Simulation summary

Task: estimate the RPBE//r²SCAN+rVV10 result for the etch step (*O)SiF3 + H2S(g) → *OH + SiF3(SH)(g) (H2S breaking the last Si-O back bond; once the site has reacted with 1 HF) on (0001)-oriented α-quartz (SiO2) with 9.7 × 10¹⁴ geminal surface hydroxyls per cm² (lateral cell size: 1.44 nm²) (remark: not checked against measurements).
Answer: adsorption energy before reaction (negative if bound) -0.04 eV, reaction energy (from the separated reactants to the separated products) -0.27 eV, reaction energy (from the separated reactants to the adsorbed products, before desorption) 0.29 eV and desorption energy of the gaseous product -0.56 eV